Simulation summary

Sr2RhCd (P21/m, no. 11) | r2SCAN meta-GGA | net magnetic moment μ 0.00 μB per atom
KLa2Ga3Ge5As4O2 (P21/m, no. 11) | HSE06 hybrid DFT | net magnetic moment μ 0.00 μB per atom
PaFeBi (F-43m, no. 216) | r2SCAN meta-GGA | calculated direct band gap 0.32 eV
Ti2GaN (P63/mmc) | r2SCAN meta-GGA | shear elastic modulus 121 GPa | Young's modulus E 294 GPa